Calculated properties

The (10-11) surface of ZrGa2 [P63/mmc] was studied in r2SCAN meta-GGA, where its surface energy equals 1.5 J m⁻².